First-principles data

crystal & symmetry & theory & remark & net moment [μB/atom] \\
\hline
BaB2O4 & P21/c & r²SCAN+rVV10 & - & 0.00 \\
RbCu9Sn4 & R-3m & r²SCAN+rVV10 & - & 0.00 \\
Ni₂La₅Si₃ & P6₃/m & DFT-r2SCAN & the magnetic order is undecided & 0.14 \\
PdTi8As4Te8 & R3m & DFT-r2SCAN & - & 0.00 \\
Pt₄₄La₁₅B₁₆ & P4/mmm & DFT-r2SCAN & - & 0.00 \\
MgPtO₄H₂ & C2/c & DFT-r2SCAN & - & 0.00 \\
ThB₂O₅ & P321 & PBE0 & - & 0.00 \\
Pd₂CsTe₃ & R3̄m & r²SCAN+rVV10 & - & 0.00 \\